According to vdW-DF-C09, Zn₂Ag₃La (P6₃/mmc) has a N(E) within ~0.4 eV of EF of 0.494 states/eV per atom.